Simulation summary

ωB97X-D3(BJ) gives the post-reactive complex for GaF$_3$ + Si$_2$Cl$_6$ → Ga(SiCl$_3$)F$_2$ + SiCl$_3$F (silylation, gas phase) (spin multiplicity 1) a Ga-F internuclear distance for the bond broken in going from reactants to products of 2.25 Å, a MBO of the Ga–F bond that breaks in the reaction of 0.15, a length of the Si-Si bond cleaved in the reaction of 4.42 Å, a Mayer BO for the Si-Si bond that undergoes cleavage of 0.00, a separation of the gallium and silicon atoms between which the reaction forms a bond of 2.37 Å and a Mayer bond order of the Ga–Si bond formed in the reaction of 0.89. r2SCAN on HSE06 geometries gives S on Si's site next to Sn on Si's site in diamond cubic Si (Fd-3m) (charge +1, spin 1/2, about C3v symmetry, nucleus: Si with 3 Si at 2.34 to 2.35 Å and 1 S at 2.41 Å, with the most spin, mean of 3 alike) (remark: probably depends on the cell's size) a Voronoi atomic spin population ρ of 0.122 electrons. DFT-r2SCAN gives a P atom occupying an O lattice site in ZnO (Cs geometry, charge q = 0) (remark: may depend on the cell's size and k-points) an average distance between the defect P atom and 4 neighboring Zn atoms of 2.252 Å and a net integrated spin magnetization of 1 μB. r2SCAN+rVV10 gives a SnSSe/HfSe$_2$ van der Waals bilayer sliding from AbC AbC to AbC BcA stacking, upper SnSSe layer with S facing HfSe$_2$, Se facing vacuum and Sn in between (site letters run upward, cations lowercase and anions uppercase, layers constrained to equal in-plane lattice constants) (remark: not checked against measurements) an a of 3.742 Å, a HfSe$_2$ layer strain (biaxial) of -0.16 %, a biaxial strain of the SnSSe (S-Sn-Se from the bottom) layer of 0.16 %, a magnitude of the electrostatic potential drop across a lone SnSSe layer on this lattice of 0.302 V, a change in the vacuum-to-vacuum electric potential difference, top minus bottom of -17.2 mV and a switchable vertical polarization in 2D (half the absolute difference in areal dipole density between the two states) of 0.076 pC/m. HISS gives a H interstitial defect next to the C self-interstitial in 4H-SiC (spin magnetic moments of 0 and 1 μB in charge states +1 and 0, respectively) (remark: such values missed their lab check) a vertical emission energy for radiative capture of an electron by the defect in charge state +1 of 1.61 eV, an E$_{opt}$ (vertical), electron photoionization to the conduction band from charge 0 of 2.65 eV, a photon energy of vertical emission on hole capture at charge 0, if radiative of 1.03 eV and a vertical photoionisation energy for hole release from charge state +1 of 2.07 eV. r2SCAN+rVV10 predicts that the band of the Si-O stretch of OH bonded to Si (mixed with the bend of OH bonded to Si; motion of the slab's own bonds; the higher in wavenumber of 2 such; 3 modes per cell) at the reacting site after the step O-H* + HfCp2Me2 → O-Hf(C5H5)2Me* + CH4 on (101)-oriented alpha-cristobalite SiO$_2$ with 4.9 Q3 Si-OH surface sites per nm² (in-plane cell area of 1.6 nm²) (remark: the product may have lower forms) has an average length of the bonds undergoing the stretching vibration of 1.623 Å, a k$_∥$ (Cartesian, interatomic, along the bond) of 27.2 eV/Å² and a relative contribution of the named vibration to the band of 46 %. r2SCAN+rVV10 gives atomic N adsorbed on fluorinated bixbyite In2O3(111), with 10.1 F per nm² (θ = 0.56 nm⁻²) (remark: the gap nearly closes, so it's sensitive to the cell and method; one of several forms of this termination; a bond of the surface opens) a nonlocal correlation contribution to the adsorption energy (dispersion) of -0.12 eV, a ΔZPE of adsorption of 0.11 eV and a maximum adsorbate vibrational wavenumber (harmonic approximation) of 1488 cm^-1. DFT-HSE06 predicts that oxygen vacancy (V_O) in amorphous gallium zinc oxide with Ga:Zn = 1:1 (n = 32 electron-trap sites, E$_F$ = E$_{CBM}$) (remark: a learned potential made the glass; not checked against measurements) has a proportion of sites with a stable charge of +2 of 19 %. harmonic transition-state theory on r2SCAN+rVV10//rev-vdW-DF2 gives the reaction Al(C2H5)2* + ZrCl4* → Al(C2H5)2Cl* + ZrCl3* on Al-terminated D023-ZrAl3(110) (remark: the same calculation in rev-vdW-DF2 missed its lab check on barriers; a reactant or product has no intact minimum) a log10 of the reverse rate coefficient in s⁻¹ per surface site at 300 °C, for unit coverages of the reacting species of 10.9. DD-r2SCAN gives Ga on Al's site next to Si on Al's site in wurtzite AlN (P63mc) (in its lowest form at each charge) (remark: not checked against measurements) a relaxation volume in charge state +1 with the Fermi level at the valence band maximum of -1.5 Å^3, a ΔV$_{rel}$ (q = +1, E$_F$ = E$_C$) of 5.5 Å^3, a strain derivative of the defect formation energy, dE_f/dε, for biaxial tension in the (001) plane, q = +1, E$_F$ at the VBM of 153 meV/%, a strain derivative of the defect formation energy for uniaxial stress along [100] (tensile strain positive), charge state +1, E$_F$ at the VBM, minimum over defect orientations of 53 meV/% and a formation energy change per unit tensile strain under [100] uniaxial stress, highest value over orientations, q = +1, E$_F$ at the valence band maximum of 55 meV/%. r2SCAN on HSE06 geometries predicts that F on O's site in ZrSiO4 (I41/amd) (charge 0, spin 1/2, about Cs symmetry, nucleus: Zr with 7 O at 2.06 to 2.28 Å and 1 F at 2.28 Å, 3.91 Å from the atom with the most spin) (remark: this charge is never the stable one) has a Voronoi atomic spin population ρ of 0.040 electrons. a mean-field microkinetic model on RPBE//rev-vdW-DF2 (worse than guessing on published processes) predicts that ruthenium thermal ALD on Ru(10$\bar{1}$1), metal precursor Ru(C5H4C2H5)2, co-reactant O$_3$ (doses: 10 Pa for 2 s then 100 Pa for 10 s, with 5 s purges) (remark: this model missed its lab check; the model has no sink for the precursor's carbon, so any that stays limits growth; saturation is unsure, as dense layers rebuild the surface; etching; that may be false, as this functional puts deposition too far uphill) has a net Ru loading per cycle at T = 300 °C of -0.25 atoms/nm². DFT-r2SCAN gives a C dangling bond (backed by three Si, a C adatom over a second-layer C) with added Cl near the interface of SiO2 on the polar faces of 4H-SiC (0.4 Å into a-SiO$_2$ from interface 1, SiO$_2$/4H-SiC(0001) (Si face)) (remark: one site in one model; the site was built around H, so may be tight; a lower structure may be missing; the passivant also bonds to other atoms; the defect moves or rebonds away from this site; not checked against measurements) an E$_{bind}$ relative to an isolated Cl atom (Fermi energy at the 4H-SiC VBM, positive for exothermic binding) of 2.02 eV. DFT-r2SCAN gives As on the Ga sublattice near the interface of an In$_{0.5}$Ga$_{0.5}$As film pseudomorphic to InP(001) (5.2 Å from interface 1 on the In$_{0.5}$Ga$_{0.5}$As side, site with 4 As neighbors) (remark: one site in one model; one charge is only metastable; the same calculation in HSE06 missed its lab check) a +2/+1 trap level above the In$_{0.5}$Ga$_{0.5}$As valence band edge of -0.05 eV and a +1/0 trap level above the In$_{0.5}$Ga$_{0.5}$As valence band edge of 0.25 eV. DFT-HSE06 predicts that a W atom occupying an In lattice site in ordered In$_{0.25}$Al$_{0.75}$As (No. 215) (alloy with ordered site occupancies) has a zero-phonon line (ZPL) for hole capture at q = 0 of 1.25 eV, a d$_{FC}$ (hole capture, initial charge state 0) of 0.18 eV, an average phonon energy for hole capture in charge state 0 of 31 meV, a lower limit of the Huang-Rhys parameter for hole capture at q = 0 of 5.8, a ΔE$_b$ (classical, nonradiative hole capture, q = 0) of 1.55 eV and a free-to-bound emission peak (radiative hole capture, initial q = 0) of 1.06 eV. RPBE gives the Re_3 cluster on W(110) with a 1/2 ML (2×1) O overlayer in threefold hollows (lowest energy found, reactions with the surface allowed) (remark: the same calculation in r2SCAN+rVV10 missed its lab check; it reacts with the surface, and a lower structure may well be missing) a per-atom dissociation energy of the supported cluster into isolated adatoms of 1.79 eV, an E$_f$/atom, referenced to the bulk metal of 1.26 eV and an energy released per atom on forming the adsorbed cluster from free gas-phase atoms (positive if exothermic) of 5.79 eV. RPBE//rev-vdW-DF2 predicts that SiH$_2$I$_2$ adsorbed on silicon-terminated IrSi(011) (lattice axes b < a < c) with a precoverage of 7.6 Si per nm² (in-plane cell area 1.57 nm²) (remark: the same calculation in rev-vdW-DF2 missed its lab check on clean surfaces) has an adsorption energy E$_{ads}$ (negative = bound) of 0.26 eV. r2SCAN on r2SCAN+rVV10 geometries predicts that intact adsorbed TiCl4 on uncovered (0001) face of cobalt (θ = 1.19 nm⁻²) has a work function with the adsorbate present of 4.89 eV. G0W0@ωB97X-D3(BJ)//ωB97X-D3(BJ) gives gaseous GaCl2(OCH2CF3) (name: dichloro(2,2,2-trifluoroethoxo)gallium) an E$_B$ of occupied level 1 (numbered from the HOMO, degenerate levels grouped) of 11.6 eV. HSE06 ΔSCF on r2SCAN+rVV10 geometries predicts that a surface O atom (bonded to Si, and to W of the adsorbate; 0.1 Å below the adsorbate-free surface's top heavy atom) beside the adsorbed product of the step O-H* + WF6 → O-WF5* + HF on Si0.5Ge0.5(100), with OH on each dimer's Si and H on its Ge, on alternate sides of the row (coverage 0.82 per nm²) (remark: its lab check passed, but had no case like this; one random arrangement of the alloy; the product may have lower forms; less sure, as electrons probably drifted into a level that the hole pulls down) has an O 1s core-level binding energy (CLBE, from the surface's pre-adsorption vacuum level, aligned to one measured peak) of 536.59 eV. DFT-r2SCAN gives P on Si's site with added H near the interface of pseudomorphic Si0.5Ge0.5 on Si(001) (3.4 Å into the Si from interface 1) (remark: one site in one model; the passivant doesn't stay bonded at the defect; its depth differs with its charge; this method missed its lab check) a Si-H bond distance, charge state 0 of 1.632 Å, a harmonic Si-H stretch wavenumber, charge state 0 of 1309 cm^-1, a harmonic Si–D stretching frequency, charge state 0 of 942 cm^-1 and an anharmonic Si–D stretching-mode wavenumber (q = 0) of 875 cm^-1. LC-ωPBE-D3(BJ)/SMD//B3LYP-D4 gives the aqueous reaction HOCl + GeH2(OH)(SiH3) → HCl + GeH2(OH)(OSiH3) (undissociated molecules at 1 mol/L in pure water, no explicit solvent) (remark: checked against only a few measurements) a free-energy change ΔG from reactants to products at 25 °C of -363.7 kJ mol⁻¹. harmonic transition-state theory on RPBE//rev-vdW-DF2 predicts that splitting of adsorbed cyclo[CH(SiH)CHCHCHCH] into adsorbed Cp and adsorbed SiH on the Co/Si-terminated (110) facet of CoSi$_2$ has a log10(k$_f$/s⁻¹) at 200 °C of 9.6, a log10(k$_f$/s⁻¹) at 300 °C of 10.4, a log10(k$_f$/s⁻¹) at 400 °C of 11.0 and a log10 of the reverse rate coefficient in s⁻¹ per surface site at 300 °C, for unit coverages of the reacting species of 4.5. LAK on r2SCAN geometries predicts that an O atom (bonded to 2 In and 2 Zn at 1.95 to 2.29 Å) in amorphous In-Zn-O with In:Zn = 1:2 (pristine structure from quench run 6) (remark: such values missed their lab check; a learned potential made the glass) has a C_Q(¹⁷O) of -1.67 MHz. DFT-r2SCAN gives a Cl interstitial defect in Mo$_3$Si (No. 223) (most stable position, Cl coordination: 1 Si + 3 Mo) a nearest Cl–Si separation of 2.03 Å, a nearest Cl–Mo separation of 2.24 Å and a distance between the Cl atom and the closest Si site of the perfect lattice of 1.39 Å. DFT-r2SCAN gives the O self-interstitial next to a Zr atom occupying a Ga lattice site in β-Ga$_2$O$_3$ (charge -1, on the Ga site with 6 O at 1.94 to 2.07 Å, atom: Ga with 5 O at 1.89 to 1.91 Å, 1.9 Å from the defect) a ground-state partial charge on gallium from Bader analysis of 1.95 e and a Bader charge difference Δq of Ga (defective minus pristine crystal) of 0.04 e. PBE0-D3(BJ)//ωB97X-D3(BJ) predicts that the reaction of BBr(NH$_2$)$_2$ with NH$_3$ to form B(NH$_2$)$_3$ and HBr in the gas phase (remark: the same calculation in ωB97M-V missed its lab check on activation energies) has an activation enthalpy at 298 K relative to the separated reactants on the singlet surface of 10.7 kJ mol⁻¹. DFT-r2SCAN predicts that an In atom (bonded to 6 O; 2.76 Å from the defect) at interstitial H (charge -1; as a hydroxyl; nearest metals In at 2.7 Å, In at 2.8 Å, Zn at 2.9 Å, In at 3.2 Å and In at 3.3 Å) in amorphous phase of In-Ga-Zn-O with 10:1:1 cation stoichiometry (remark: such values missed their lab check, which had only other elements; a learned potential made the glass; it may ionize in a larger cell; metals trap two of the electrons, and in HSE06 such forms are almost never as stable as charge +1) has a ¹¹⁵In quadrupole coupling C_Q (eQV_zz/h) of 254 MHz and an electric field gradient asymmetry parameter of 0.85. RPBE predicts that Ni$_2$Al$_3$ (No. 164) (D513, tensile strain along [2$\bar{1}$$\bar{1}$0], remaining stresses relaxed) (remark: past the first instability in r2SCAN) has a true tensile stress at 17.5% strain of 21.5 GPa, a true tensile stress at 20% strain of 22.1 GPa, a true tensile stress at 22.5% strain of 22.3 GPa, a true tensile stress at 25% strain of 22.1 GPa and a true tensile stress at 27.5% strain of 21.4 GPa. DFT-r2SCAN predicts that In/Y co-doped rocksalt AlN with 12.5% In and 12.5% Y on the cation sites (zero pressure, one Al$_{36}$In$_6$Y$_6$N$_{48}$ SQS) (remark: the same calculation in HSE06 missed its lab check) has a calculated energy gap (counting any defect levels) of 3.22 eV. rev-vdW-DF2 gives Rh(Me-amd)(CO) adsorbed on Si-terminated MnP-type RhSi(011) (axes b < a < c) precovered with 15.2 Si per nm² (1.58 nm² cell, Me-amd: N,N'-dimethylacetamidinate) (remark: this method missed its lab check on clean surfaces; the surface itself rearranges; an adsorbed state may be short-lived) a formation energy relative to Rh(s), CH$_4$(g), NH$_3$(g), H$_2$O(g) and H$_2$(g) of 3.19 eV and a ΔE$_{ads}$ relative to the clean surface (positive = weaker adsorption) of -0.73 eV. r2SCAN on HSE06 geometries gives C on O's site next to C on O's site in HfO2 (Pca21) (charge +1, spin 1/2, on the O site with 4 Hf at a mean 2.18 Å and the O site with 4 Hf at a mean 2.18 Å, about C1 symmetry, nucleus: Hf with 6 O at 1.97 to 2.48 Å and 2 C at 2.27 to 2.29 Å, 2.27 Å from the atom with the most spin) (remark: hardly checked against measurements for such a metal; the electron may be partly the host's own; the orbital term is left out, and may be large; the isotropic part lacks core polarization) a ¹⁷⁷Hf isotropic hyperfine parameter a$_{iso}$ of -22.3 MHz and a ¹⁷⁷Hf anisotropic hyperfine parameter b (A∥ = a + 2b) of 5.51 MHz.